Calculated properties

r2SCAN+rVV10 gives a single gold adatom at an A-type step, with its square microfacet, on Cu(111) (remark: this method missed its lab check on barriers) an upper-terrace surface diffusion activation energy, hop mechanism of 0.070 eV, an edge-diffusion activation barrier at the lower step edge (hop mechanism) of 0.308 eV, a barrier for adatom descent by rolling over the step edge, from the upper-edge site of 0.487 eV, a step-edge (Ehrlich–Schwoebel) barrier for interlayer hopping, descent saddle minus terrace saddle of 0.375 eV, a step-descent barrier by exchange, from the upper step edge of 0.312 eV and an Ehrlich-Schwoebel (ES) barrier, exchange mechanism, as descent saddle minus terrace saddle of 0.200 eV.